low-density a-InGaZnO4 (ρ = 4.75 g/cm³), In atom (bonded to 5 O; to 6 O without the defect; 2.61 Å from the defect) at an O vacancy holding one H (charge -1; as H on metal; the missing O was bonded to 2 In, 1 Ga and 1 Zn; nearest metals Zn at 2.1 Å, Ga at 2.2 Å, In at 2.6 Å, Ga at 3.2 Å and In at 3.2 Å) by r2SCAN (remark: such values missed their lab check, which had only other elements; a learned potential made the glass; it may ionize in a larger cell; metals trap two of the electrons, and in HSE06 such forms are almost never as stable as charge +1; includes a lasting rearrangement of the glass) => quadrupole coupling constant C_Q of ¹¹⁵In -336 MHz, η_Q 0.59
amorphous In-Ga oxide (In:Ga = 3:1), In atom (bonded to 6 O; 3.07 Å from the defect) at an O vacancy (charge +2; the missing O was bonded to 4 In; nearest metals In at 2.4 Å, In at 2.5 Å, In at 2.6 Å, In at 3.1 Å and In at 3.2 Å) by r2SCAN (remark: such values missed their lab check, which had only other elements; a learned potential made the glass; includes a lasting rearrangement of the glass) => quadrupole coupling constant C_Q of ¹¹⁵In 322 MHz, η_Q 0.49